[DFT-r2SCAN] monoclinic V(AsO₃)(O₂) (Cc, no. 9): formation energy = -1.52 eV per atom
[DFT-r2SCAN] 4H-Ge(202̄3): surface energy = 1.10 J/m2 [measured: Ge (Fd-3m): surface energy = 1.06 J/m² ({111} implied)]
[r2SCAN+U] orthorhombic NaFe₄In₂SbO₁₂ (Pmma, no. 51): maximum magnetic moment on an individual atom = 3.90 μB, spontaneous magnetization = 0.00 T, ferromagnetic stabilization energy relative to the lowest competing magnetic order = -204.1 meV per magnetic atom
[r2SCAN+rVV10] MgNiFeSnSe4 (P-4m2): maximum magnetic moment on an individual atom = 3.22 μB, spontaneous magnetization = 0.02 T, magnitude of the spin polarisation P at the Fermi energy = 42 %, ferromagnetic stabilization energy relative to the lowest competing magnetic order = -229 meV per magnetic atom
[DFT-r2SCAN] ZnGa2SiN4 (P3m1): total magnetic moment per atom = 0.00 μB/atom
[r2SCAN+U] triclinic CrReO₄ (chromium rhenium oxide) (P1̄, no. 2): total magnetic moment per atom = 0.00 μB/atom
[r2SCANh] monoclinic K₁₀MgSc₈GeS₂₀ (P2/m, no. 10): total magnetic moment per atom = 0.00 μB/atom
[DFT-r2SCAN] chalcopyrite BeSiAs₂: crystallographic density Dx = 4.09 g/cm^3, signed distance to the hull of all other phases (positive above) = -116 meV/atom, cohesive energy (E_coh) = 3.84 eV per atom
[DFT-r2SCAN] monoclinic Zn₃TiN₂ (zinc titanium nitride) (Cm, no. 8), spin polarisation off: volume = 13.2 A^3/atom
[r2SCAN+U] rhombohedral Co₂FeSbO₆ (R3, no. 146): maximum magnetic moment on an individual atom = 3.95 μB, spontaneous magnetization = 0.54 T, ferromagnetic stabilization energy relative to the lowest competing magnetic order = -43 meV per magnetic atom
[r2SCAN+rVV10] monoclinic AgBiRuO₄ (silver bismuth ruthenium oxide) (P2₁, no. 4): total magnetic moment per atom = 0.02 μB/atom
[DFT-r2SCAN] Ni3AlSi2 (P6/mmm), (21-31) surface, no spin: surface energy = 2.03 J/m2
[r2SCAN+rVV10] VSbF8 (C2/m): total magnetic moment per atom = 0.00 μB/atom
[DFT-r2SCAN] cubic intermetallic LiNbRu₂(221) (Fm3̄m, no. 225): surface energy = 2.28 J/m2
[r2SCAN+rVV10] Ag2ZnPtS4 (P1): formation energy = -0.31 eV per atom
[DFT-r2SCAN] Cd3IrO6 (R3): crystallographic density Dx = 8.16 g/cm^3, cohesive energy (E_coh) = 3.78 eV per atom
[DFT-r2SCAN] monoclinic Nb₂SiO₅ (C2/m, no. 12): crystallographic density Dx = 5.32 g/cm^3, signed distance to the hull of all other phases (positive above) = 52 meV/atom, cohesive energy (E_coh) = 6.67 eV per atom
[r2SCAN+rVV10] rhombohedral LaThC (lanthanum thorium carbide) (R3̄m, no. 166), spin polarisation off: volume = 25.1 A^3/atom
[DFT-r2SCAN] orthorhombic Ba₂Sb₂Te₅ (Pbam, no. 55): crystallographic density Dx = 5.82 g/cm^3, signed distance to the hull of all other phases (positive above) = 31 meV/atom, cohesive energy (E_coh) = 3.26 eV per atom, DOS at the Fermi level = 0.10 per eV per atom
[DFT-r2SCAN] tetragonal BaCdO₂ (barium cadmium oxide) (P4/mmm, no. 123): bulk modulus B = 88 GPa
[DFT-r2SCAN] rhombohedral intermetallic ZrFe₂Cu (R3m, no. 160): volume = 14.2 A^3/atom
[DFT-PBEsol] monoclinic Cs₂ErInBr₆ (cesium erbium indium bromide) (P2₁/c, no. 14): energy to promote an f electron to empty band states (Hubbard-I limit) = 7.1 eV
[r2SCAN+rVV10] orthorhombic WMoS₄ (tungsten molybdenum sulfide) (Pmm2, no. 25): crystallographic density Dx = 5.71 g/cm^3, signed distance to the hull of all other phases (positive above) = 22 meV/atom, cohesive energy (E_coh) = 5.38 eV per atom
[HSEsol] monoclinic NaHg₆InSi₄O₄F₂₄ (C2, no. 5): total magnetic moment per atom = 0.00 μB/atom
[DFT-r2SCAN] orthorhombic Ge₃N₄(121) (Imma, no. 74): ionization potential (IP) = 5.30 eV
[diffusion Monte Carlo on cohesion (with LDA's fixed nodes)] trigonal BaMg₂Sb₂ (barium magnesium antimonide) (P3̄m1, no. 164): cohesive energy E_coh from diffusion quantum Monte Carlo = 3.00 eV per atom
[r2SCAN+rVV10] cubic Sn₆SiO₈ (F4̄3m, no. 216): total magnetic moment per atom = 0.00 μB/atom
[DFT-r2SCAN] cubic intermetallic Nb₅Mn₃ (Im3̄m, no. 229): formation energy = 0.09 eV per atom
[r2SCAN+D4] trigonal Sc₂CHF (P3m1, no. 156): volume = 11.4 A^3/atom
[DFT-r2SCAN] tetragonal V₇Mn₅C₄ (vanadium manganese carbide) (P4/mmm, no. 123): total magnetic moment per atom = 0.49 μB/atom
[DFT (HSE06)] monoclinic Cu₃Mn₂SbO₆ (C2/m, no. 12), start: HSE06: Eg (HSE06 starting point for G₀W₀) = 2.09 eV
[r2SCAN+rVV10] triclinic Hg₂OS (P1, no. 1): crystallographic density Dx = 8.96 g/cm^3, signed distance to the hull of all other phases (positive above) = 83 meV/atom, cohesive energy (E_coh) = 2.33 eV per atom, DOS at the Fermi level = 0.04 per eV per atom